First-principles data

Q: What does HSEsol give for a (100) thin film of Al2 Au1 La1 Pt1 (around 9 Å in thickness, indices relative to the ordered structure's axes, outermost Al exchanged for Mg)?
A: The density of states N(E) averaged over approximately E_F ± 0.2 eV is 0.473 states/eV per atom.

Q: What does HSE06 give for a (101̄1)-oriented surface of S1 Sc4 in R3̄m, No. 166 (11.7 Å thin film)?
A: The density of states N(E) averaged over approximately E_F ± 0.2 eV is 0.600 states/eV per atom.

Q: What does MS0 give for the (110) surface of Ti4FeZn in P4/mmm (8.3 Å film)?
A: The density of states N(E) averaged over approximately E_F ± 0.2 eV is 0.748 states/eV per atom, the degree of spin polarisation around E_F is -2.87 % and the largest single-site spin moment (m_max) is 1.152 μB.

Task: estimate the PBEsol result for Pt1 Rh1 in P4/nmm, No. 129.
Answer: density of states N(E) averaged over approximately E_F ± 0.2 eV 1.535 states/eV per atom and average electron speed at the Fermi level 3.638 10⁵ m/s

Q: What does r2SCAN+SOC give for Au1 Bi4 Pd2 in R3̄m, No. 166?
A: The density of states N(E) averaged over approximately E_F ± 0.2 eV is 0.380 states/eV per atom.

Task: estimate the AM05 result for a (101̄0)-oriented surface of Cu2 Ga4 Ni1 Sr1 in R3̄m, No. 166 (3.6 Å thin film).
Answer: density of states N(E) averaged over approximately E_F ± 0.2 eV 0.458 states/eV per atom

Q: What does PBEsol give for a (112̄0) thin film of Co1 Nb1 Ru1 (t ≈ 8 Å, outermost Co atoms replaced with Ni)?
A: The density of states N(E) averaged over approximately E_F ± 0.2 eV is 0.901 states/eV per atom.

Q: What does PBEsol give for a (101)-oriented surface of Cu4 Pd1 Pt5 in P4/mmm, No. 123 (10.8 Å thin film) (remark: doubtful)?
A: The density of states N(E) averaged over approximately E_F ± 0.2 eV is 1.171 states/eV per atom.

Q: What does r2SCAN give for a (010)-oriented surface of Ir5 Ti6 in Cmmm, No. 65 (19.0 Å thin film)?
A: The density of states N(E) averaged over approximately E_F ± 0.2 eV is 0.689 states/eV per atom.

Task: estimate the LDA result for the (10-10) surface of WNi2 in P6/mmm (3.5 Å film).
Answer: density of states N(E) averaged over approximately E_F ± 0.2 eV 1.590 states/eV per atom, degree of spin polarisation around E_F -20.37 % and largest single-site spin moment (m_max) 0.534 μB

Q: What does rVV10 give for a two-dimensional (2D) nanosheet of ordered CrTeBr₀.₅I₀.₅ in Pmm2, No. 25 (2-layer)?
A: The density of states N(E) averaged over approximately E_F ± 0.2 eV is 0.223 states/eV per atom, the degree of spin polarisation around E_F is 73.05 % and the largest single-site spin moment (m_max) is 3.099 μB.

Task: estimate the LDA (VWN) result for a (010)-oriented surface of Ir1 O4 Ru1 in Cmmm, No. 65 (12.6 Å thin film).
Answer: density of states N(E) averaged over approximately E_F ± 0.2 eV 0.570 states/eV per atom

Task: estimate the vdW-DF-cx result for a (100)-oriented surface of Mo4 Nb1 Ta2 W2 in C2/m, No. 12 (19.3 Å thin film).
Answer: density of states N(E) averaged over approximately E_F ± 0.2 eV 0.632 states/eV per atom

Task: estimate the r2SCAN+SOC result for a (001)-oriented surface of Al2 Pt8 Rh1 in C2/m, No. 12 (5.9 Å thin film).
Answer: density of states N(E) averaged over approximately E_F ± 0.2 eV 0.886 states/eV per atom

Task: estimate the PBEsol+SOC result for a (100)-oriented surface of As2 Gd1 Ni4 in P4₂/mnm, No. 136 (7.2 Å thin film).
Answer: density of states N(E) averaged over approximately E_F ± 0.2 eV 1.102 states/eV per atom, largest single-site spin moment (m_max) 6.741 μB and largest absolute orbital contribution to an atom's magnetic moment 0.088 μB

Q: What does HSE12s give for ordered W₀.₅Mo₀.₅ in P4/nmm, No. 129?
A: The density of states N(E) averaged over approximately E_F ± 0.2 eV is 0.397 states/eV per atom.

Q: What does WC give for the (101) surface of Cu2SiSe4 in I-42m (4.7 Å film)?
A: The density of states N(E) averaged over approximately E_F ± 0.2 eV is 1.047 states/eV per atom.

Q: What does BEEF-vdW give for C1 Cr1 Mo1 N1 in P3m1, No. 156?
A: The density of states N(E) averaged over approximately E_F ± 0.2 eV is 0.402 states/eV per atom.

Q: What does r2SCAN give for the (111) surface of Mg6Si2N in Fm-3m (14.6 Å film)?
A: The density of states N(E) averaged over approximately E_F ± 0.2 eV is 0.232 states/eV per atom.

Q: What does HSE06 give for SnSiGe2 in P-3m1?
A: The density of states N(E) averaged over approximately E_F ± 0.2 eV is 0.016 states/eV per atom.

Task: estimate the OFR2 result for Np2Pt2In in P4/mbm.
Answer: density of states N(E) averaged over approximately E_F ± 0.2 eV 1.332 states/eV per atom, degree of spin polarisation around E_F 50.28 % and largest single-site spin moment (m_max) 3.407 μB

Q: What does r2SCAN give for C1 N3 Nb2 Ti2 in P4mm, No. 99?
A: The density of states N(E) averaged over approximately E_F ± 0.2 eV is 0.406 states/eV per atom.

Q: What does mBEEF give for Al2 Co1 Hf1 in Cmcm, No. 63?
A: The density of states N(E) averaged over approximately E_F ± 0.2 eV is 0.484 states/eV per atom.

Q: What does HSE12s give for a (001)-oriented surface of Pd4 Si2 Sr1 in P4₂/mnm, No. 136 (7.5 Å thin film)?
A: The density of states N(E) averaged over approximately E_F ± 0.2 eV is 0.308 states/eV per atom.